Computed values

* zinc-blende Ge₀.₅Si₀.₅, point defect Ba_{Si}, chemical potentials referenced to the elemental phases: r2SCAN with HSE06 band edges (remark: not converged with the cell's size; not checked against measurements) defect formation energy E^f for a mid-gap Fermi level 2.76 eV, ground-state defect charge for E_F − E_V = E_g/2 0.00 e
* five-coordinate site of α-AlF₃(011̄2), reaction Al* + 3 F* + 2 SiI4(g) → Al vacancy + AlFI2(g) + 2 SiFI3(g) at a top Al atom (originally bonded to 5 F), 1.92 nm^2 surface supercell: r2SCAN+rVV10 (remark: this method missed its lab check on which materials etch) overall reaction energy per removed atom 5.19 eV
* the gas-phase dissociative ionization e⁻ + Zn(OH)2 → Zn(OH) + OH⁺ + 2 e⁻: ωB97M-V//ωB97X-D3(BJ) (remark: not checked against measurements) thermodynamic threshold (T = 0 K) 17.17 eV
* the reaction SiCH3* → CH3* + Si* on Si-terminated C54-TiSi2(111): rev-vdW-DF2 (remark: the surface itself rearranges) C-Si bond length in the transition state (breaking bond) 2.26 Å, magnitude of the imaginary frequency at the transition state in the rigid-slab approximation 277 1/cm, total net Bader charge of the adsorbed species in the TS geometry -0.45 e, E_ZPE(TS) − E_ZPE(IS) -0.04 eV